Mg₃Sb₂ [P3̄m1, No. 164], -3% biaxial strain in the (10-10) plane, other dimensions held
functional: PW91
remark: doubtful: so small a gap may close between the k-points
calculated band gap: 0.06 eV
experiment: unstrained Mg3Sb2 (P-3m1): band gap 0.82 eV (0 K)

CdHgV₂O₇ [C2, No. 5]
functional: DFT (LDA)
mean electron mass: 1.30 electron masses